First-principles data

Formula & Symmetry & Functional & Computed energy gap [eV] & experiment \\
\hline
MnTe₆O₁₃ & R3̄ & r²SCAN+U & 2.68 & - \\
SrPdGe & P2₁3 & PBE & 0.00 & - \\
Nb₉O₁₈I₁₀ & P1̄ & r²SCAN+rVV10 & 1.11 & - \\
2H-silver gallium oxide & - & HSE06 & 2.06 & AgGaO2 (β, cristobalite type): band gap 2.18 eV \\